{"formula": "HfSi", "sg": "Pnma", "xc": "PBEsol + defect scattering theory", "remark": "not checked against measurements; this defect holds the excess only below a site fraction of about 1e-12 at 400 °C; only the initial slope, as a whole at.% may add far less; spin-orbit coupling would change it", "residual resistivity per at.% of excess Si (dilute limit, with Hf vacancy as the compensating defect) [μΩ cm]": 170}